Simulation summary

KBaP [P63/mmc] was studied in PBEsol, where its fraction of the positive thermal expansion canceled by negative-Grüneisen modes at room temperature (PBEsol) equals 0.0 % and its (∂T/∂P)_S at room temperature from PBEsol equals 17.7 K/GPa.
Within PBEsol, zinc-blende CdSe is found to have a fraction of the positive thermal expansion canceled by negative-Grüneisen modes at room temperature (PBEsol) of 58 %.
Cs2NaRhF6 [Fm-3m, No. 225] was studied in PBEsol, where its fraction of the positive thermal expansion canceled by negative-Grüneisen modes at room temperature (PBEsol) equals 0.0 %.